Crystal & Space group & Case & Theory & Remark & Result \\
\hline
Pd7SnP2Te2 & I4/mmm & Sb substituting for Te, 1 in 4 & GGA-PBEsol & doubtful: the average over energy may be far from the value at the Fermi level itself, and can even change the other way & density of states within about 0.4 eV of the Fermi level 0.379 states/eV per atom \\
NbVO5 & C2 & neutral O vacancy (site 1 of 6), 28-atom cell, from the pure elements & GGA-PBEsol & - & formation energy 5.22 eV \\
Sr$_2$GeSe$_4$ & Ama2, #40 & I-on-Se substitution (3-fold site), substitution level 1/16 & LDA & doubtful: it includes the strain energy of another functional's geometry & substitution energy 0.40 eV \\
GeBi$_4$S$_7$ & Cm, #8 & Sb-on-Bi substitution (site 2 of 4), substitution level 1/12 & rVV10 & - & substitution energy 0.29 eV \\